DFT results

Within PBE, MgTi(BO3)2 in R-3 is found to have a formation energy of -2.67 eV/atom.
Within HSE06, AsK3O4 in #121 is found to have a formation energy of -1.71 eV/atom. In experiments on AsK3O4 (phase not stated), the formation enthalpy is -2.1619 eV/atom (298 K).